Crystal	Space group	Case	Theory	Remark	Result	measured
RhSi	Pnma	stoichiometric crystal	PBEsol + transition-state theory with r²SCAN vibrations	the same calculation in r2SCAN missed its lab check on diffusion in compounds; a lower path may exist	Arrhenius activation energy of the a-axis mass-transport diffusion coefficient of complete formula units (not a tracer coefficient) at 300 °C 5.06 eV; log10 of the mass-transport (not tracer) diffusion coefficient of whole formula units in cm²/s at 100 °C along the a axis -65.4; log10 of the mass-transport (not tracer) diffusion coefficient of whole formula units in cm²/s at 300 °C along the a axis -41.9; log10 of the mass-transport (not tracer) diffusion coefficient of whole formula units in cm²/s at 400 °C along the a axis -35.3	-
hydrogenated amorphous silicon (a-Si:H) containing 10% hydrogen (H12Si108 supercell)	-	reaction Si-Si + HF → Si-F + H-Si of one molecule with one Si-Si bond, at one 2.49 Å bond picked for a low transition state, with the attacked Si bonded to 4 Si, and the leaving Si to 4 Si at angles of 82°, 111° and 132° to the bond	rev-vdW-DF2 on r²SCAN+rVV10 geometries	the same calculation in r2SCAN+rVV10 missed its lab check on reaction energies; a learned potential made the glass; some cells of the glass have a lower form	energy of reaction from the separated gas molecule and glass, negative when energetically favored -1.43 eV	-
bare monoclinic HfO2(-111)	-	one impact of a neutral 35 eV Ar atom, incident along the normal, aimed at a point 0.1 Å from the highest atom, which is O, on a line that passes 0.10 Å from O at the top and 1.82 Å from Hf 0.9 Å below the top, slab at 0 K	r²SCAN molecular dynamics	not checked against measurements; one trajectory, not a mean	number of the slab's bonds left broken (between the atoms that remain, after relaxing) 3; number of new bonds in the slab (between the atoms that remain, after relaxing) 4	-
bare a-Al2O3	-	aniline adsorbed, 1.11 nm² cell	HSE06-D3(BJ)//r²SCAN+rVV10	not checked against measurements; one patch of a glass that a learned potential made	ΔE_ads for the molecularly adsorbed state (negative = stable) -1.87 eV	-
C11b WSi2 with Cl substituted on W sites at the (114)[1-10] symmetric tilt grain boundary	-	substituting on the most compressed W site, one solute atom per 0.82 nm²	r2SCAN	not checked against measurements; the solute relaxes over 1 Å off that site	ΔE_seg from a substitutional site in bulk WSi2 (negative = attractive) -0.60 eV	-
β-silicon nitride	P63/m, #176	sulfur-for-nitrogen substitution, 2c (on the threefold axis) N site, charge +1, no free-carrier scattering, 1e20 defects/cm³, averaged over directions	PBEsol (partly with r²SCAN force constants) + T-matrix and Boltzmann transport	the same calculation in r2SCAN missed its lab check on dopants that give free carriers; this method makes the pure crystal's conductivity far too high	κ_lat at 300 K with the defects modeled as pure mass disorder 136 W/(m·K)	-
SiClF3* on Si-terminated C54-TiSi2(111)	-	-	detailed balance with unit sticking on optB88-vdW//rev-vdW-DF2	the same calculation in rev-vdW-DF2 missed its lab check on binding energies	common logarithm of the desorption rate coefficient k_des in s⁻¹ at 200 °C 12.6; common logarithm of the desorption rate coefficient k_des in s⁻¹ at 300 °C 13.0; common logarithm of the desorption rate coefficient k_des in s⁻¹ at 400 °C 13.3	-
ZnEt2 adsorbed on θ-TaN(0001), with a full layer of NH in the places of the next N	-	coverage 1.12 per nm², intact	vdW-DF2	not checked against measurements; an idealized termination	adsorption energy, negative when adsorption is favourable -0.54 eV	-
In2O3 in the amorphous phase	-	O atom (bonded to 3 In; to 4 In without the defect; 2.73 Å from the defect) at interstitial H (charge -1; as a hydroxyl; nearest metals In at 2.6 Å, In at 2.7 Å, In at 2.8 Å, In at 2.9 Å and In at 3.0 Å)	r2SCAN	not checked against measurements; a learned potential made the glass; metals trap two of the electrons, and in HSE06 such forms are almost never as stable as charge +1; includes a lasting rearrangement of the glass; without the cell's charged background, about 0.2 eV higher per unit of positive charge; with the core hole its sign may differ	O 1s XPS binding energy shift (initial-state approximation) referenced to the mean of all O sites in the defect-free film -0.25 eV; initial-state ΔBE(O 1s) vs. the same atom without the defect -0.30 eV	-
InGaZnO4 in the amorphous phase	-	O atom (neighbours Zn at 2.02 Å (which has 4 O), In at 2.10 Å (5 O), In at 2.14 Å (4 O), In at 2.21 Å (5 O); 2.66 Å from the defect) at an O vacancy (charge +1; the missing O was bonded to 3 In; nearest metals In at 1.9 Å, In at 2.0 Å, In at 2.2 Å, Zn at 3.1 Å and In at 3.2 Å)	LAK on r²SCAN geometries	not checked against measurements; a learned potential made the glass; it may ionize in a larger cell; this form is never the stable one in HSE06	isotropic hyperfine interaction constant of the ¹⁷O nucleus -86.0 MHz; principal ¹⁷O hyperfine coupling constant of smallest magnitude -72.0 MHz; oxygen-17 principal hyperfine parameter A of intermediate magnitude -72.0 MHz; largest-magnitude principal value of the ¹⁷O hyperfine tensor -113 MHz	-
C11b MoSi2 with Mn substituted on Si sites at the (112)[1-10] symmetric tilt grain boundary	-	one solute atom per 0.82 nm²	r2SCAN	not checked against measurements	Rice-Wang strengthening energy per solute atom (positive = strengthening, negative = embrittling), solute in its most stable site on either fracture surface 0.07 eV; W_sep(segregated) − W_sep(clean), solute at the lowest-energy site on either fracture surface 0.01 J/m²; FS segregation energy of the solute from a substitutional site in bulk MoSi2, minimum-energy site on either fracture surface (negative = bound) -0.60 eV	-
silicon	-	interstitial titanium, in its lowest form at each charge	HSE06	-	ε(2+/+) − Ev 0.13 eV; pressure dependence of the (+2/+1) level above EV, d(ET − EV)/dP -13 meV/GPa; d[EC − ε(+2/+1)]/dP -5 meV/GPa	Si (Fd-3m): defect level above the valence band 0.26 eV (for Ti, double donor (+/++), interstitial)
dinickel silicide	Pnma, #62	isolated [010] wire in vacuum, 0.47 nm in diameter,, 6 atoms per repeat, as Ni4Si2	RPBE on rescaled r²SCAN geometries	-	electronic density of states at the Fermi energy, N(EF) 0.559 states/(eV atom)	-
HCN on clean Cu(111)	-	coverage 1.14 per nm², intact	r²SCAN+rVV10	-	distortion energy of the surface on adsorption 0.17 eV; adsorbate contribution to the deformation energy 1.38 eV; E_int between the deformed adsorbate and surface -2.21 eV; E_ads,nl (nonlocal dispersion part of the adsorption energy) -0.23 eV; zero-point energy change upon adsorption (ΔZPE) 0.03 eV; highest harmonic wavenumber of the adsorbate 3020 cm⁻¹	-
Sc:ZrO2, monoclinic P21/c, with Sc on 6.25% of cation sites, compensating V_O on 1.56% and uncompensated V_O on 1.56% of O sites	-	stress-free, one quasi-random Zr30Sc2O62 cell	LDA	not checked against measurements	theoretical band gap Eg (counting any defect levels) 1.29 eV	-
amorphous InGaZnO_x (In/Ga/Zn molar ratio 4/2/3)	-	defect-free	HSE06 on r²SCAN geometries	such values missed their lab check; a learned potential made the glass	average absolute oxygen-17 quadrupole coupling constant C_Q (mean of 6 quenched samples) 3.59 MHz; site-averaged absolute NQCC (C_Q) of O-17, minimum among 6 quenched structures 3.46 MHz; average absolute oxygen-17 quadrupole coupling constant C_Q (largest of 6 quenched samples) 3.77 MHz; scatter (1σ) of the mean size of the quadrupole coupling C_Q of ¹⁷O (over 6 quenched samples) 0.12 MHz; mean size of the quadrupole coupling C_Q of ⁶⁷Zn (mean over 6 quenched samples) 22.2 MHz; mean size of the quadrupole coupling C_Q of ⁶⁷Zn (lowest of 6 quenched samples) 20.1 MHz	-